Computed values

* SiO2 on Si(001) (model 3), Si dangling bond (backed by three Si, a centre of the Pb family) with Sb in place of the Si near the interface, 0.9 Å into the Si from interface 1: DFT-HSE06 (remark: one site in one model; shallow levels aren't counted) stable charge state throughout the Si band gap 0.00 e
* In on Si's site with added H near the interface of Si3N4 on Si(001), 3.9 Å into the Si from interface 1: DFT-HSE06 (remark: one site in one model; shallow levels aren't counted) stable charge state throughout the Si band gap 0.00 e
* an O vacancy near the interface of HfSiO4 on Si(001), 5.6 Å into the amorphous HfSiO4 from interface 1, the upper (001) face of Si against HfSiO4, at a site bonded to 1 Hf + 1 Si: TASK (remark: one site in one model; shallow levels aren't counted) stable charge state throughout the Si band gap 0.00 e
* regular Si-Si bond with added H and Cl near the interface of Si4O5N2 on Si(001), 1.0 Å into the Si from interface 1: DFT-HSE06 (remark: one site in one model; shallow levels aren't counted; the defect moves or rebonds away from this site) stable charge state throughout the Si band gap 0.00 e